Simulation summary

Y₂Co₁₅Cu₂ in R3̄m, rhombohedral by r2SCAN → enthalpy of formation -0.05 eV/atom
TlInS2 in R-3m by r2SCAN → number of 6s electrons per thallium atom in filled states 1.8, occupied Tl 6s band center relative to the valence band maximum -4.74 eV, number of 6p electrons per thallium atom in filled states 0.9, number of 5s electrons per indium atom in filled states 0.9, occupied In 5s band center relative to the valence band maximum -6.15 eV, number of 5p electrons per indium atom in filled states 1.5
ZnCo₂Se₄ in Fd3̄m, cubic by r2SCAN → E_hull 24 meV atom⁻¹, cohesive energy 3.47 eV/atom, ρ_calc 6.40 g/cm3
AgC₄PN₄F₂ in Pbcm, orthorhombic by r2SCAN → E_hull 572 meV atom⁻¹, cohesive energy 4.88 eV/atom, ρ_calc 2.16 g/cm3